Computed values

B at the Σ11 (332)[1-10] symmetric tilt grain boundary in bcc W, solute coverage of one atom per 0.94 nm²; PBEsol (remark: the same calculation in r2SCAN missed its lab check); segregation energy from an interstitial site in bulk W (negative if bound) (most stable site) -2.93 eV